DFT results

Compound	System	Method	Remark	Result
wurtzite ZnO alloyed with Mg at 16.7% of the cation sites	ε = +2% (biaxial), (0001) film, Zn₄₀Mg₈O₄₈ SQS supercell, collective wurtzite-to-wurtzite inversion via the layered-hexagonal geometry	r²SCAN+rVV10	not checked against measurements	energy barrier to polarisation reversal, ΔE_b 124.8 meV per formula unit; end-point energy difference of the switching path (final minus initial) at fixed dopant arrangement -0.1 meV per formula unit
bare (110) face of RuAl	surface Ru atom (bonded to 6 Al and 4 Ru, and to Cl of the adsorbate; 0.1 Å above the adsorbate-free surface's top heavy atom; one of 4 alike) beside intact adsorbed ZrCl4, adsorbed at a surface density of 1.00 × 10¹⁴ per cm²	r²SCAN ΔSCF on r²SCAN+rVV10 geometries	its lab check passed, but had no case like this	E_B(Ru 3d5/2) − E_B(substrate Ru 3d5/2) -0.07 eV; initial-state Ru 3d5/2 chemical shift referenced to the substrate signal 0.06 eV; Ru 3d5/2 final-state shift vs. the substrate line -0.13 eV
aqueous cleavage of the Si-O bond of Si(OH)2-O in the ring Si(OH)2O(Si(OH)2O)2 (a cluster model of strained SiO2) by HF2⁻	associative attack at 1 molar etchant, with 3 more water molecules included explicitly	r²SCAN-D4/SMD//B3LYP-D4	this method missed its lab check	complexation free energy at 25 °C (reactant complex minus separated reactants) -28.8 kJ/mol; Gibbs free energy change at 25 °C from the separated reactants to transition state 1 (Si-F bond-forming step) 19.2 kJ/mol; G(adduct intermediate) − G(separated reactants) at 25 °C 6.9 kJ/mol; G_rel of transition state 2 (H transfer and Si–O bond rupture, 25 °C, zero at the isolated reactants) 14.7 kJ/mol; G_rel of the product complex (25 °C, reference: infinitely separated reactants) -23.8 kJ/mol
gas-phase reaction Ni(CO)3(SMe2) → Ni(CO)3 + Me2S	-	a collision-limit estimate on ωB97M-V//PBE0-D3(BJ)	not checked against measurements	upper-bound log10 k(p→∞) at 200 °C, with k in s⁻¹ 10.2; upper-bound log10 k(p→∞) at 300 °C, with k in s⁻¹ 11.6; upper-bound log10 k(p→∞) at 400 °C, with k in s⁻¹ 12.6